Simulation summary

Within GAM, In2AlGaAs2Sb2 (Pm) (under biaxial strain of +3% in the (001) plane) is found to have a volume per atom of 32.5 A^3/atom.

In2GaAlP4 (P3m1) was studied in r2SCAN meta-GGA, where its lowest Γ-point phonon frequency excluding acoustic modes (imaginary reported as negative) equals 47.71 cm^-1, its κl,avg (300 K) equals 31.81 W m-1 K-1, its κL (⊥ c, 300 K) equals 36.18 W m-1 K-1, its lattice thermal conductivity κL along c at 300 K equals 23.07 W m-1 K-1 and its isotopically pure lattice thermal conductivity κ_pure at 300 K, averaged over x, y and z equals 32.16 W m-1 K-1.

Al2B6N5P3 (P3m1) (-4.5% biaxial strain in the (0001) plane) was studied in DFT (PBEsol), where its energy relative to the unstrained structure equals 57.88 meV per atom and its mean biaxial stress (tension positive) equals -21.95 GPa.

Ba2Br5 (Ibam) (under biaxial strain of -2.25% in the (001) plane) was studied in optPBE-vdW, where its volume per atom equals 32.5 A^3/atom.

Y3SbBi2 (P-3m1) was studied in OFR2, where its enthalpy of formation equals -1.14 eV per atom.

Within DFT (PBEsol), Zr3NbPd8 (C2/m) is found to have a volume per atom of 16.4 A^3/atom.

HfZrPd3Ag (Imm2) was studied in DFT (PBEsol), where its volume per atom equals 17.0 A^3/atom.

Within HSEsol, Ga2Se2Te (I4_1md) (ε_[001] = -2%, uniaxial) is found to have a theoretical minimum direct band gap of 2.704 eV, an energy relative to the unstrained structure of 1.599 meV per atom and a uniaxial stress (tension positive) of -0.827 GPa.